Calculated properties

Al5Ag12Ba2 (R-3m); r2SCAN meta-GGA; resistivity–mean free path product along the worst axis: 21.9 ×10⁻¹⁶ Ω m²
Bi5Sr8Sb (I-4); r2SCAN+rVV10; resistivity–mean free path product along the worst axis: 43.0 ×10⁻¹⁶ Ω m²
Cu9Ni3Sr (C2/m); r2SCAN meta-GGA; resistivity–mean free path product along the worst axis: 15.6 ×10⁻¹⁶ Ω m²
LaIrPtGa2 (P4/nmm); r2SCAN meta-GGA; resistivity–mean free path product along the worst axis: 24.8 ×10⁻¹⁶ Ω m²
Zn8Au3Y3 (C2/m); r2SCAN meta-GGA; resistivity–mean free path product along the worst axis: 31.3 ×10⁻¹⁶ Ω m²
TaUCe2N6 (P21/c); r2SCAN meta-GGA; resistivity–mean free path product along the worst axis: 159 ×10⁻¹⁶ Ω m²; degree of spin polarization of the current: 100 %
YSnBi (Cmcm); r2SCAN+rVV10; resistivity–mean free path product along the worst axis: 49.7 ×10⁻¹⁶ Ω m²
Ni4Nb3Ge4 (Immm); r2SCAN meta-GGA; resistivity–mean free path product along the worst axis: 20.2 ×10⁻¹⁶ Ω m²; degree of spin polarization of the current: 3 %
Ga8Au (I4/mmm); r2SCAN meta-GGA; resistivity–mean free path product along the worst axis: 7.70 ×10⁻¹⁶ Ω m²
Ni4Nb5P4 (I4/m); r2SCAN meta-GGA; resistivity–mean free path product along the worst axis: 25.4 ×10⁻¹⁶ Ω m²
Mg4Pd2Ag (R-3m); r2SCAN meta-GGA; resistivity–mean free path product along the worst axis: 12.0 ×10⁻¹⁶ Ω m²
Ga6InMg (Pmm2); r2SCAN meta-GGA; resistivity–mean free path product along the worst axis: 15.4 ×10⁻¹⁶ Ω m²
PdMg5Y (Cmcm); r2SCAN meta-GGA; resistivity–mean free path product along the worst axis: 30.1 ×10⁻¹⁶ Ω m²
In4AuCa (Cmcm); r2SCAN meta-GGA; resistivity–mean free path product along the worst axis: 25.2 ×10⁻¹⁶ Ω m²
Pd3Au2In8 (Cmmm); r2SCAN meta-GGA; resistivity–mean free path product along the worst axis: 14.6 ×10⁻¹⁶ Ω m²
In3Co2La9 (P-3m1); r2SCAN meta-GGA; resistivity–mean free path product along the worst axis: 31.1 ×10⁻¹⁶ Ω m²